formula	symmetry	system	functional	CBM effective mass [m_e]
SrAsH	R3m	under biaxial strain of -0.75% in the (0001) plane	GGA-PBEsol	0.34